Simulation summary

According to r²SCAN ΔSCF, an O atom (neighbours Zn at 1.89 Å (which has 3 O), In at 2.11 Å (5 O), In at 2.17 Å (5 O); 2.7 Å from the defect) at an O vacancy (charge 0; the missing O was bonded to 2 Ga and 1 Zn; nearest metals Ga at 1.4 Å, Ga at 1.6 Å, Zn at 2.2 Å, Ga at 3.3 Å and In at 3.3 Å) in low-density a-InGaZnO4 (ρ = 5.24 g/cm³) (remark: not checked against measurements; a learned potential made the glass) has an O 1s XPS binding energy shift vs. the mean over O atoms in the defect-free film of -0.21 eV.